DFT results

Ga₂Al₂GeO₈ (C2/m, monoclinic), neutral vacant O site (next to 1 Ga and 2 Ge), 26-atom host supercell, chemical potentials taken from the elemental phases / DFT-LDA (remark: doubtful: it includes the strain energy of another functional's geometry) / energy of formation: 4.8 eV